First-principles data

| crystal | symmetry | case | method | volume [Å³/atom] |
|---|---|---|---|---|
| SnSiO4 | C2 | +1.2% biaxial strain in the (010) plane | PBE+D3(BJ) | 16.5 |
| Sr2TiRuO6 | I4/m | -0.5% biaxial strain in the (001) plane | MACE-MPA-0 (machine-learned potential) | 12.4 |
| hexagonal Ta5NbN6 | P-6 | uniaxially strained by -2.4% along [11-20] | PBEsol | 11.1 |
| monoclinic TiTa5Ir6 | P2/m | under an applied pressure of 12 GPa | r²SCAN | 15.2 |